Simulation summary

When NiCo₂HfO₆ (space group #146) (+2.4% biaxial strain parallel to (0001), zero out-of-plane strain) is calculated with MACE-MPA-0 (machine-learned potential), the energy relative to the unstrained cell is 12.63 meV/atom and the mean in-plane stress, positive in tension is 7.733 GPa.
When D022 NbPd₃ (space group #139) (+3% biaxial strain parallel to (110), zero out-of-plane strain) is calculated with PET-OMAD-S (machine-learned potential), the energy relative to the unstrained cell is 36.29 meV/atom and the mean in-plane stress, positive in tension is 12.24 GPa.
We ran PBEsol on Sr₃Ga₃Ge₂TaO₁₄ (space group #150) (under biaxial strain of +1% in the (0001) plane) and found that its energy relative to the unstrained cell is 1.273 meV/atom and its mean in-plane stress, positive in tension is 1.494 GPa.
We ran MACE-MPA-0 (machine-learned potential) on Ga₂Se₂Te (space group #109) (+1% biaxial strain parallel to (100), zero out-of-plane strain) and found that its energy relative to the unstrained cell is 1.097 meV/atom and its mean in-plane stress, positive in tension is 0.574 GPa.
We ran PBEsol on K2ZrTiO6 (space group Cm) (+0.8% uniaxial strain along [100]) and found that its energy relative to the unstrained cell is 0.261 meV/atom and its uniaxial stress, positive in tension is 0.793 GPa.
We ran optB86b-vdW on LiNbFeSn (space group #216) (under biaxial strain of -0.5% in the (001) plane) and found that its energy relative to the unstrained cell is 0.594 meV/atom and its mean in-plane stress, positive in tension is -1.319 GPa.
We ran CHGNet 0.3.0 (machine-learned potential) on U2Pt2Sn (space group P4/mbm) (+1.5% shear strain between [100] and [001]) and found that its energy relative to the unstrained cell is 0.179 meV/atom and its shear stress is 0.177 GPa.
When beta-zinc pyrovanadate (under biaxial strain of -3% in the (001) plane) is calculated with r2SCAN, the energy relative to the unstrained cell is 9.482 meV/atom and the mean in-plane stress, positive in tension is -4.250 GPa.